| Crystal | Space group | System | Theory | Electron work function [eV] |
|---|---|---|---|---|
| tetragonal LuNi2Si2(101) surface | I4/mmm, No. 139 | outermost layer a half layer of Lu, subsurface Ni | r²SCAN | 3.60 |